Computed values

VASP (PBE, half hole) predicts that F–Si–Si–H dimers at −1% strain has a shift in 2p binding energy of the Si atom on the left of 1.11 eV and a Si 2p binding energy shift of the right atom of 0.22 eV.